With r2SCAN+rVV10, we obtain for VZr3Se5Te3 in P3m1 a DOS near EF (about ±0.4 eV) of 0.334 states/eV per atom, a spin polarisation of the electronic states near the Fermi level of 42.45 % and a maximum atom-resolved spin moment of 1.659 Bohr magnetons.
With HSE, we obtain for Ir4SiGe in Pmn21 (+1.8% shear strain between [100] and [001]) a DOS near EF (about ±0.4 eV) of 0.345 states/eV per atom, a strain energy Es of 1.666 meV per atom and a shear stress component of 2.200 GPa.